Computed values

crystal & space group & system & functional & remark & result \\
\hline
β-gallium(III) oxide & - & $\mathrm{Ar_{i}}$ center & HSE & the carriers may be the host's own; a lower state may be missing; the guest may have taken a host atom's site; the host's gap may be too narrow; this method missed its lab check & (+2/0) charge transition level above the VBM 2.19 eV; (+2/0) charge transition level below the CBM 2.04 eV \\
Cu on In's site in free-standing monolayer InSe & - & - & r2SCAN+rVV10 & such values missed their lab check & (+2/+1) charge transition level above the VBM -0.68 eV; (+2/+1) charge transition level below the CBM 2.75 eV; Fermi-level position of the +2/+1 charge-state transition, with the vacuum level as zero -6.95 eV; (+1/0) charge transition level above the VBM 0.02 eV; donor ionization energy (+1/0) 2.06 eV; Fermi-level position of the +1/0 charge-state transition, with the vacuum level as zero -6.25 eV \\
HfZrO4 & P-1 & interstitial P, an ordered alloy & DD-RSH-CAM & a lower state may be missing; an unsure finite-size correction; this method missed its lab check & (+5/+3) charge transition level above the VBM 2.63 eV; (+5/+3) charge transition level below the CBM 3.89 eV \\
monoclinic zirconium dioxide & - & $\mathrm{Ru_{Zr}}$ center, spin state with total moment 3 μB for defect charge +1 and 2 μB for defect charge 0 & HISS & this method missed its lab check & (+1/0) charge transition level above the VBM 2.13 eV; donor ionization energy (+1/0) 4.00 eV \\